Computed values

GeAsSe (Pnna, no. 52), (001)-plane biaxial strain: +3%, cell clamped out of plane | HSE06+D3(BJ) | computed VBM–CBM gap: 2.05 eV
Co-Ag-Sn compound CoAgSn$_2$ (P$\bar{3}$m1, no. 164) | r2SCAN+rVV10 | computed VBM–CBM gap: 0.00 eV
Ta4CoSi (I422), -1.6% uniaxial strain along [110] | HSE03+SOC | computed VBM–CBM gap: 0.00 eV
K-In compound KIn$_4$ (I4/mmm, no. 139) | HSE06 hybrid DFT | computed VBM–CBM gap: 0.00 eV
GaSBr (Pmn2$_1$, no. 31) | HISS | computed VBM–CBM gap: 3.91 eV
Cd$_6$Te$_5$Se (Cm, no. 8) | GW (G0W0@HSE06) | computed VBM–CBM gap: 1.57 eV
Ti-Mo compound Ti$_5$Mo$_3$ (Im$\bar{3}$m, no. 229) | HSE06 hybrid DFT | computed VBM–CBM gap: 0.00 eV [measured: Ti0.625Mo0.375 (alloy, bcc, Im-3m): band gap 0 eV (a metal, no gap)]
NiAs-type ScTe, +1% axial strain in the [1$\bar{1}$00] direction | HSE06 hybrid DFT | computed VBM–CBM gap: 0.00 eV
yttrium zinc germanide YZn$_2$Ge (P4/mmm, no. 123), (001)-plane biaxial strain: +0.8% | HSE06 hybrid DFT | computed VBM–CBM gap: 0.00 eV
TiRh2 (Cmmm) | HSE06 hybrid DFT | computed VBM–CBM gap: 0.00 eV
rubidium gold fluoride Rb$_2$AuF (Cmcm, no. 63) | r2SCAN+SOC | computed VBM–CBM gap: 0.43 eV
Co-Ni-Cu compound CoNiCu (P4mm, no. 99) | HSE06 hybrid DFT | computed VBM–CBM gap: 0.00 eV